Simulation summary

## AgBiO₂ (silver bismuth oxide) (#12), (010) surface plane, 3.5 Å thick film
HSE06 results
VBM depth below vacuum: 5.60 eV

## GaAl₂PAs₂(100) slab (#119), 4.0 Å thick film
HSE06@PBE results
VBM depth below vacuum: 5.94 eV